Simulation summary

Within r²SCAN on r²SCAN+rVV10 geometries, a Hf atom (in Cl3Hf; bonded to 3 Cl, and to As of the surface) of the adsorbed product of the step HfCl4 → HfCl3* + Cl* on bare (110) face of InAs (coverage 0.64 per nm²) (remark: the product may have lower forms) is found to have a ground-state Bader charge of Hf of 2.14 e.
A Hf atom (in C7H11HfN; bonded to N and 5 C, and to 3 O of the surface) of the adsorbed product of the step O-H* + O-Hf(C5H5)(NMe2)2* → (O)2Hf(C5H5)(NMe2)* + HNMe2 (earlier: HfCp(NMe2)3 binds at O-H and loses NMe2 as HNMe2) on amorphous HfO<sub>2</sub> surface with OH at an areal density of 6.7 nm⁻² (coverage 0.84 per nm²) was studied in r²SCAN on r²SCAN+rVV10 geometries (remark: one small patch, and a learned potential made the glass; the product may have lower forms), where its ground-state Bader charge of Hf equals 2.44 e, its Bader charge on Hf in the core-hole state, including the charge of the hole equals 2.48 e and its Bader electrons gained by the adsorbate upon core-hole creation (overestimates the charge transfer) equals 0.48.